DFT results

With DFT-PBEsol, we obtain for In3Al4P4Sb3 (R3m) (remark: without LO-TO splitting) a highest-frequency Γ mode without LO–TO splitting of 407 cm-1.